formula & system & method & remark & impurity segregation energy with respect to a substitutional lattice site in bulk CuAl$_2$ (negative if bound) [eV] \\
\hline
Ge substituting for Al at the (112)[1-10] symmetric tilt grain boundary in θ-CuAl2 & substituting for Al 1.3 Å from the boundary plane, one solute atom per 0.83 nm² & DFT (r2SCAN) & not checked against measurements & 0.01 \\